Within DFT-PBEsol, H6KMnNa [P4/nmm] is found to have a calculated electronic band gap of 2.07 eV.

Within DFT-r2SCAN, HfSn2ZrS8 [C2/m] is found to have an effective mass of electrons of 0.25 m_e.

Ir2W [C2/m] was studied in r2SCAN+rVV10 (remark: doubtful: it includes the strain energy of another functional's geometry), where its ΔEf equals -0.22 eV per atom.

Within DFT-r2SCAN, LaY3Zn3Ga [R-3m] (R-3m order with 25% unlike pairs) is found to have a density ρ of 5.878 g/cm^3, an average nearest-neighbor distance of 3.061 Å, an a of 5.108 Å and a cell length c of 50.36 Å.